Calculated properties

Compound & Space group & Case & Theory & Remark & Result \\
\hline
ZnInGaO$_4$ (indium gallium zinc oxide) & R3m & substitutional magnesium on the zinc site, ordered model, neutral & PBEsol & - & distance from Mg to O (the 3 nearest O) 2.00 Å; stretching force constant between Mg and O (the 3 nearest O) 5.1 eV/Å²; distance from Mg to O (the 4th nearest O) 2.00 Å; stretching force constant between Mg and O (the 4th nearest O) 4.6 eV/Å²; distance from Mg to O (the 5th nearest O) 2.35 Å; stretching force constant between Mg and O (the 5th nearest O) -0.9 eV/Å² \\
bare (110) face of molybdenum & - & reaction [CH2O]* + HfCl4 → Cl* + [CH2O]HfCl3* at a full inhibitor layer of trimethoxy(propyl)silane (bound by Si(nPr)(OMe)3 → SiC5H13O2* + CH2O* + ½ H2; 2.0 per nm²), 1.54 nm² cell, gas at 10 Pa & transition-state theory on optB88-vdW//r²SCAN+rVV10 & not checked against measurements; with estimated vibrations & log10 of the rate constant of the reaction from the adsorbed state in s⁻¹ (250 °C) 3.6 \\
TaF$_2$(OH)⁻ formation by electron attachment to gas-phase TaF$_3$(OH) with loss of a neutral fluorine atom & - & - & PBE0-D3(BJ)//ωB97X-D3(BJ) & not checked against measurements & thermochemical threshold energy at 0 K 5.22 eV \\
amorphous Si$_3$N$_4$ bearing 4.3 NH$_2$ groups and 4.3 NH groups per square nanometer & - & N atom (in C6H18HfN3; bonded to 2 C and Hf, and to Si of the surface) of the adsorbed product of the step N-H* + Hf(NMe2)4 → N-Hf(NMe2)3* + HNMe2, coverage 0.86 per nm² & PBEsol ΔSCF on r²SCAN+rVV10 geometries & its lab check passed, but had no case like this; one small patch, and a learned potential made the glass; the surface is metastable, as it has a lower form; the product may have lower forms & core-level N 1s binding energy (from the vacuum level of the adsorbate-free surface, calibrated to one measured line) 402.72 eV; core-level N 1s binding-energy shift (relative to the substrate's own line) 1.56 eV \\
pair of neutral Ar and Ni atoms in vacuum & - & lowest electronic state found, relative to the separate atoms & scalar-relativistic LDA & not checked against measurements & interaction energy (1.1 Å apart) 37.54 eV; interaction energy (1.2 Å apart) 23.09 eV; interaction energy (1.3 Å apart) 13.73 eV; interaction energy (1.4 Å apart) 7.770 eV; interaction energy (1.5 Å apart) 4.077 eV; interaction energy (1.6 Å apart) 1.875 eV \\
Si(100)-(2×1), with one H on each dimer atom, carrying the product of Si-H* + RuCpEt(CO)2 → Si-RuEt(CO)2* + CpH & - & H2 adsorbed, 1.18 nm² cell & rev-vdW-DF2//r²SCAN+rVV10 & not checked against measurements; includes a rearrangement of the surface & molecular adsorption energy (negative if bound) -0.70 eV \\
clean monoclinic HfO$_2$(001) slab & - & O atom (bonded to H and C, and to Hf of the surface; donating an H bond to O) of intact adsorbed acetylacetone (enol), coverage 0.95 per nm² & PBEsol ΔSCF on r²SCAN+rVV10 geometries & its lab check passed, but had no case like this; the surface is metastable, as it has a lower form; at best metastable, as a reacted form is lower; a bond of the surface opens & core-level O 1s binding energy (from the vacuum level of the adsorbate-free surface, calibrated to one measured line) 538.49 eV; core-level O 1s binding-energy shift (relative to the substrate's own line) 2.31 eV \\
bare (111) face of platinum & - & reaction MoCp2H2 → MoH(C5H5)2* + H* (MoCp2H2 = bis(cyclopentadienyl)dihydridomolybdenum), 1.07 nm² cell & rev-vdW-DF2//r²SCAN+rVV10 & r2SCAN+rVV10 missed its lab check on barriers; its electronic state is in doubt; the adsorbed molecule has a nearly broken bond & activation barrier (from the adsorbed state) 0.95 eV \\
cubic diamond (carbon) & - & chlorine at a substitutional site, charge +2, spin 1/2, about C3v symmetry, nucleus: C with 4 C at 1.51 to 1.55 Å, 4.29 Å from the atom with the most spin, mean of 3 alike & HSE06 & - & principal ¹³C hyperfine value (smallest in size) 7.49 MHz; principal ¹³C hyperfine value (middle in size) 7.55 MHz; principal ¹³C hyperfine value (largest in size) 8.96 MHz; core-polarization part of the isotropic ¹³C hyperfine coupling 0.23 MHz \\
Ru (ruthenium) & P6$_3$/mmc & cleavage through a sheet of Mg on Ru sites in the (0001) plane, 3.95 Mg per nm² or 1 per 4 primitive cells of the plane, neutral cell, cut between atomic planes 2.13 Å apart & r²SCAN+rVV10 on r²SCAN geometries & the same calculation in r2SCAN missed its lab check & change in the relaxed work of separation per Mg atom (its segregation energy from the crystal to the new surface, negative if it embrittles) -1.62 eV; relative change in the relaxed work of separation (from the pure crystal's) -15.7 % \\
2H⁺/2e⁻ reduction of [SbCl$_2$(OH)$_4$]⁻ to [SbCl$_2$(OH)$_2$]⁻ and 2 H$_2$O in water & - & - & PBE0-D3(BJ)/SMD//B3LYP-D4 with no outer waters & the same calculation in ωB97M-V/SMD missed its lab check; the method's mean absolute error on like measurements is 0.38 V & standard reduction potential vs SHE 0.78 V \\
clean α-Al$_2$O$_3$(0001) surface & - & N atom (bonded to 2 C and Si) of intact adsorbed SiH(NMe2)3, coverage 0.73 per nm² & PBEsol ΔSCF on r²SCAN+rVV10 geometries & its lab check passed, but had no case like this & core-level N 1s binding energy (from the vacuum level of the adsorbate-free surface, calibrated to one measured line) 404.93 eV \\